Computed values

| Compound | Space group | Case | Theory | Remark | Surface energy [J/m²] |
|---|---|---|---|---|---|
| MgZn$_{3}$SSe$_{3}$ | P3m1 | (11$\bar{2}$0) surface, 9.9 Å thick layer | hybrid DFT (HSE06) | - | 0.33 |
| Ti$_{3}$Ni$_{3}$GeSi$_{2}$ | P$\bar{6}$2m | (10$\bar{1}$0) surface, 10.5 Å thick layer | hybrid DFT (HSE06) | doubtful: it includes the strain energy of another functional's geometry | 2.80 |